Calculated properties

Within ωB97M-V/SMD//B3LYP-D4 with no outer waters, [TiO(C₂H₂O₄)(H₂O)₄]2+ (solvent: water) (distorted octahedral, singlet, ligand bound by 1 carboxyl O, protonated at carboxyl O ×2; ligand, in any protonation state: oxalate) is found to have a Ti–O(carboxy) WBI of 0.13, a titanium–oxo Wiberg bond order (WBO) of 2.14, a lowest Ti–OH2 Wiberg bond index of 0.38 and a max. WBI(Ti–OH2) of 0.44.